| crystal | system | functional | remark | result |
|---|---|---|---|---|
| (110) slab in vacuum with 9 cation layers cleaved from bulk rock-salt AlN (space group Fm-3m) | pristine surface | r²SCAN+rVV10 | not checked against measurements; the k-mesh can miss a band edge | bulk-referenced electron affinity (average of the two surfaces) -0.07 eV |
| a free-standing (110) film of 8 cation layers cut from polar orthorhombic (Pca21) HfO2 | polar axis c, bare | HSE06 on r²SCAN+rVV10 geometries | not checked against measurements; the k-mesh can miss a band edge | bulk-referenced electron affinity (average of the two surfaces) 0.74 eV |
| a free-standing (001) film of 12 cation layers cut from tetragonal (P42/nmc) Hf0.5Zr0.5O2 | indexed on a 3.6 × 3.6 × 5.2 Å cell, Hf and Zr in alternate planes, bare | one-shot HSE06 on r²SCAN+rVV10 orbitals and geometries | not checked against measurements; the k-mesh can miss a band edge | bulk-referenced electron affinity (average of the two surfaces) 2.98 eV |
| a free-standing (-201) film of 6 cation layers cut from β (C2/m) Ga2O3 | indexed on a 12.2 × 3.0 × 5.8 Å cell, at +2% biaxial strain, bare | r²SCAN+rVV10 | not checked against measurements; the k-mesh can miss a band edge | bulk-referenced electron affinity (average of the two surfaces) 5.46 eV |
| (110) slab in vacuum with 10 cation layers cleaved from bulk rock-salt MgO (space group Fm-3m) | 2×2 in-plane cell, NH takes the place of 2 of the oxygen atoms per 50 Å² of each surface | one-shot HSE06 on r²SCAN+rVV10 orbitals and geometries | not checked against measurements; sensitive to the arrangement of H; the k-mesh can miss a band edge | EA (bulk band edge, higher-vacuum-level surface) 0.27 eV; depth of the bulk conduction band minimum below vacuum on the lower-vacuum-level side 0.05 eV |
| free-standing (110)-cut membrane of rutile-structured SnO<sub>2</sub> (P42/mnm) comprising 4 cationic layers | 2×1 cell, with 2 × (O replaced by 2 F) on each face per 43 Å² cell | one-shot HSE06 on r²SCAN+rVV10 orbitals and geometries | not checked against measurements; a one-shot gap may be too wide; the k-mesh can miss a band edge | electron affinity referenced to the mean vacuum level of the two surfaces 7.61 eV; theoretical energy gap (counting any surface states) 3.2 eV |
| (11-20) slab in vacuum with 10 cation layers cleaved from bulk wurtzite ZnO (space group P6_3mc) | with 1 × (2 N in place of 3 O) per side per cell, in-plane cell area 29 Å² | r²SCAN+rVV10 | not checked against measurements; the k-mesh can miss a band edge | bulk-referenced electron affinity (average of the two surfaces) 4.26 eV |
| a free-standing (101) film of 8 cation layers cut from polar orthorhombic (Pca21) ZrO2 | polar axis c, with 1 NH3 taken up on each face per 37 Å² cell | r²SCAN+rVV10 | not checked against measurements; it may have no barrier to the lower form; sensitive to the arrangement of H; only metastable; the k-mesh can miss a band edge | E<sub>ea</sub> relative to the bulk conduction-band edge (positively polarised face) 1.72 eV; electron affinity from the bulk CBM at the negative polar surface 3.00 eV |
| unsupported 6-cation-layer slab model of the (11-20) surface of α-Al<sub>2</sub>O<sub>3</sub> (corundum, R-3c) | Miller indices referred to a 4.8 × 4.8 × 13.0 Å cell, NH substituted for O, 2 per 36 Å² surface cell on each side | r²SCAN+rVV10 | not checked against measurements; sensitive to the arrangement of H; the k-mesh can miss a band edge | bulk-referenced electron affinity (average of the two surfaces) -0.55 eV |
| free-standing (101)-oriented anatase TiO<sub>2</sub> film (I41/amd, 2 cation layers thick) | pristine surface | one-shot HSE06 on r²SCAN+rVV10 orbitals and geometries | not checked against measurements; one-shot gaps come out too wide in this compound; the k-mesh can miss a band edge | bulk-referenced electron affinity (average of the two surfaces) 4.17 eV |
| free-standing (0001) film of 6 cation layers cut from layered hexagonal (P63/mmc) GaN | hkl relative to a 3.3 Å × 3.3 Å × 4.7 Å cell, unpassivated | HSE06 on r²SCAN+rVV10 geometries | not checked against measurements; the k-mesh can miss a band edge | bulk-referenced electron affinity (average of the two surfaces) 2.62 eV |
| a free-standing (100) film of 6 cation layers cut from cubic (fluorite, Fm-3m) CeO2 | with 3 H2O taken up on each face per 29 Å² cell | HSE06 on r²SCAN+rVV10 geometries | not checked against measurements; some molecules are loosely bound and turn easily; sensitive to the arrangement of H; the k-mesh can miss a band edge | EA (bulk band edge, higher-vacuum-level surface) 4.25 eV; depth of the bulk conduction band minimum below vacuum on the lower-vacuum-level side 3.96 eV |